[r2SCAN+D4] rhombohedral In₂AlGaSe₆ (space group R3m): hole effective mass (harmonic mean over directions) = 0.735 m0
[DFT (PBEsol)] Pb3Cd3S2Se4 (space group P-3m1) (remark: without LO-TO splitting): maximum zone-center phonon frequency (no LO-TO splitting) = 237 cm-1
[PET-OMAD-S (machine-learned potential)] monoclinic Li₂HgGeS₃Se (space group Cm): frequency of the lowest Γ-point optical mode (negative values denote imaginary frequencies) = 47.05 cm-1
[DFT (PBEsol)] tetragonal Co₆SiSb (space group P4/mmm), -2.25% uniaxial strain parallel to [001]: density of states N(E) averaged over approximately EF ± 0.2 eV = 1.432 states/eV per atom, degree of spin polarisation around EF = -29.09 %, maximum atom-resolved spin moment = 0.680 Bohr magnetons, E_MAE (easy axis > 0) = 0.019 meV/atom, magnetocrystalline anisotropy constant K (K > 0 for an easy axis) = 0.269 MJ/m³, orbital moment of the most magnetic element = 0.012 Bohr magnetons